Computed values

| compound | case | functional | remark | 2D density of Zr(film)···N(electrode) close contacts [per nm²] | min. contact length (film Zr to electrode N) [angstrom] | mean interfacial bond length between film Zr and electrode N [angstrom] | number of film–electrode Ti–Ti contacts per unit area [per nm²] | shortest Ti(film)–Ti(electrode) distance [angstrom] | mean Ti–Ti contact length across the film/electrode interface [angstrom] |
|---|---|---|---|---|---|---|---|---|---|
| TiN(001)/P4mm-PbZr₀.₅Ti₀.₅O₃(001)/TiN(001) capacitor under short-circuit boundary conditions | 16 cation planes thick, ending in (Zr,Ti)O2 below and PbO above, ordered alloy, rock-salt TiN strained to fit the film, abrupt single-domain model, polarized away from the top interface, at the interface that the polarization points toward | r²SCAN+rVV10 | not checked against measurements; the electrode is strained by up to 5.5% | 3.1 | 2.19 | 2.19 | 12.6 | 2.85 | 2.85 |